crystal, symmetry, case, method, remark, ω_max(Γ) [cm-1]
Cr6O, "P-31m, #162", -, r2SCAN, without LO-TO splitting, 575
ordered Cd0.2Zn0.8Se0.8Te0.2, "Imm2, #44", -, Stillinger-Weber (force field), without LO-TO splitting, 328
BaNi2Cd, "R-3m, #166", -, r2SCAN, without LO-TO splitting, 224
ordered PtSi0.75Ge0.25, "Pm, #6", -3% [001] uniaxial strain, r2SCAN, without LO-TO splitting, 409